Calculated properties

Within r²SCAN, one oxygen atom captured by a single vacancy in Pd (space group Fm-3m, No. 225) (oxygen with 3 Pd in its first coordination shell) (remark: run without spin, though r2SCAN would give the crystal moments) is found to have a Bader charge on O of -0.71 e and a volume of the O atom's Bader basin of 9.9 Å3.